DFT results

We ran HSE06 on Cr3O4 (P-1) and found that its largest atomic moment is 3.02 μB, its magnetisation is 0.00 T and its lead of parallel spins over the best other order is -92 meV per magnetic atom.
When monoclinic AgSO3F (P2_1) is calculated with r2SCAN, the net moment is 0.00 μB/atom.